SCAN+rVV10 predicts that the (100) facet of Pd1 Sr2 in I4/mcm (thickness t = 7.4 Å) (remark: doubtful: it includes the strain energy of another functional's geometry) has a surface energy γ of 0.40 J/m2.